DFT results

vdW-DF3-opt1 predicts that a sheet of NbTeI3 (P2/c) (2 layers) has an ionization potential of 5.23 eV. r2SCAN predicts that the (100) surface of Cs2PtH4 (P42/mnm) (6.1 Å film) has an ionization potential of 4.26 eV. LDA predicts that a P-on-Sb substitution (6-fold site) in a sheet of Bi₂Sb₂S₃Se₃ (substitution level 1/12) (remark: doubtful) has an ionization potential of 5.55 eV. HSE12 predicts that the (100) surface of Eu2CN2Cl2 (C2/m) (9.4 Å film) has an ionization potential of 3.47 eV. PBEsol gives the (100) surface of AlTiTaO6 (P42nm) (4.6 Å film) an ionization potential of 8.00 eV. N12 gives the (100) surface plane of SnGe₂Si₂ (C2/m, monoclinic) (d_slab = 10.1 Å, hydrogen termination) an ionization potential of 4.33 eV. PBEsol predicts that the (110) surface of CaTiF6 (Fm-3m) (11.6 Å film) has an ionization potential of 8.75 eV. HISS gives the (100) surface plane of CrInO₃ (Pnma, orthorhombic) (film 10.7 angstroms in thickness) (remark: not the ground state) an ionization potential of 7.17 eV. HISS predicts that the (010) surface of KTlCdSnTe4 (I222) (8.4 Å film) has an ionization potential of 6.27 eV. HSE06 predicts that the (100) surface plane of In₃P₂As (C2, monoclinic) (film 6.3 angstroms in thickness) has an ionization potential of 5.54 eV. r2SCAN gives the (100) surface plane of MgCs₂I₄ (I4/mmm, tetragonal) (film 5.8 angstroms in thickness) an ionization potential of 5.51 eV. HSE06 gives a film, in (100) orientation, of TiHf₂Mg₃N₆ (roughly 13 angstroms thick, using the ordered phase's crystallographic axes) an ionization potential of 4.46 eV. r2SCAN predicts that the (112̄0) surface plane of HgK₂Cs₂Sb₂ (R3̄m, rhombohedral) (film 12.2 angstroms in thickness) has an ionization potential of 2.80 eV. rev-vdW-DF2 gives an ultrathin sheet of tungsten difluoride dioxide (WO₂F₂) (Cc, monoclinic) (layer count 1) an ionization potential of 9.03 eV. HISS predicts that a (001) film of BaMgS2 (about 9 Å thick (on the ordered crystal's own axes), with Ca for the outermost Ba) has an ionization potential of 5.95 eV. rev-vdW-DF2 gives an ultrathin sheet of GaInS₂ (Cm, monoclinic) (layer count 3) (remark: doubtful) an ionization potential of 5.83 eV.